DFT results

When Li3Ni2Si2 (R-3m, rhombohedral) is calculated with phonons alone in PBEsol, at 300 K, the mean free path of electrons at 300 K is 14.7 nm.